First-principles data

Compound  Symmetry  System  Theory  Remark  Result
F48 Fe1 Na8 Ni8 Tl7  P312  -  HSE06 hybrid DFT  -  enthalpy of formation -2.34 eV atom⁻¹
Ge1 Hf3  P42/n  interstitial neon atom (Ne_{i})  r2SCAN meta-GGA  -  Ne binding energy (one added atom) -4.03 eV; volume occupied by a single inserted Ne atom 14.2 Å^3; change in total magnetization of the cell upon insertion of one Ne atom 0.00 μB
CaZnSi2O6 clinopyroxene  -  -  r²SCAN+U ΔSCF, scaled to measurement  -  estimated E_abs (Ce³⁺, lowest 4f→5d) 3.78 eV
Ba1 Cd1 O2  Pnma  -  DD-RSH-CAM with spin-orbit coupling  -  computed electronic band gap 3.17 eV
MgZnSe2  P-4m2  -  r²SCAN+rVV10  -  shallow-donor binding energy in the hydrogenic effective-mass approximation 39.8 meV; hydrogenic donor radius 22.7 Å; ε_static (point-charge screening) 8.0
CdBe4Te5  I-4m2  -  r2SCAN meta-GGA  -  rigidity modulus 32 GPa; Young's modulus (Y) 81 GPa
orthorhombic NiSi  Pnma  (111) face  RPBE  on (111), with the saddle 0.12 eV below the gas  DFT-RPBE H2 dissociation barrier starting from the gas-phase molecule 0.00 eV
Cd4MnTeSe4  I-4  -  r²SCAN+rVV10  -  magnetic moment per atom 0.00 Bohr magnetons per atom